Simulation summary

In2Al2BAs5 [Cm], (010) surface, 7.9 Å film by LDA → surface energy 0.7 J/m²
SnGeSSe3 [Pm, monoclinic], two-dimensional (2D) nanosheet, 1-layer by PET-MAD-S 1.6+D3(BJ) (machine-learned potential) → cleavage energy 0.3 J/m²
RuVO4 [P21/c, monoclinic] by PBE (remark: doubtful: it includes the strain energy of another functional's geometry) → energy of formation -1.5 eV per atom
CrNbN [P4/nmm, tetragonal], (100)-oriented surface, 4.5 Å thick film by PET-OMAD-S (machine-learned potential) → surface energy 3.0 J/m²
SnCSi6 [Pm, monoclinic] by PBEsol → volume 19 Å³ per atom
Bi5SbTe9 [Cm, monoclinic], two-dimensional (2D) nanosheet, 1-layer by r2SCAN+D3(BJ) → electron affinity 4.3 eV
Sc4AsP3 [Pm-3m, cubic] by PET-OMat-S (machine-learned potential) → transverse speed of sound in a polycrystal 3.916 km/s, elastic Debye temperature 482.3 K
Zr2HfN3 [I4/mmm, tetragonal], (110)-oriented surface, 6.9 Å thick film by r2SCAN → density of states within about 0.2 eV of the Fermi level 0.328 states/eV per atom